{"formula": "Zr diffusion along the coincidence interface of Cu(111) with Si-terminated 3C-SiC(111)", "case": "matched at 13:9 surface cells, rotated by 13.9°, SiC strained by -1.4% and -1.4%", "xc": "RPBE", "remark": "the same calculation in r2SCAN missed its lab check; an idealized interface", "energy of the substitutional Zr above the most stable state of Zr there [eV]": 0.00}
{"formula": "diffusion of zirconium in bulk ruthenium", "xc": "RPBE", "remark": "the same calculation in r2SCAN missed its lab check", "energy of the substitutional Zr above the most stable state of Zr there [eV]": 0.00, "energy of the pair of substitutional Zr and a vacancy on Ru sites above the most stable state of Zr there [eV]": 2.27}
{"formula": "Zr diffusion along the Σ13 (320)[001] symmetric tilt grain boundary in fcc Cu", "xc": "r2SCAN", "remark": "this method missed its lab check", "energy of the substitutional Zr above the most stable state of Zr there [eV]": 0.00, "energy of the pair of substitutional Zr and a vacancy on Cu sites above the most stable state of Zr there [eV]": 0.04, "energy of the Zr interstitial or interstitialcy above the most stable state of Zr there [eV]": 0.06}